First-principles data

Cu (space group Fm-3m), B-O pair (interstitial B and interstitial O), 108-site supercell, 2.81 Å apart, sharing 2 host neighbours, B beside 6 Cu, O beside 6 Cu
functional: r²SCAN
V_rel(pair) − ΣV_rel(isolated defects): -0.3 Å³
maximum host-atom displacement: 0.25 Å
q_Bader(B): -0.24 e
shortest B-Cu interatomic distance: 1.91 Å
q_Bader(O): -1.14 e
shortest O-Cu interatomic distance: 1.94 Å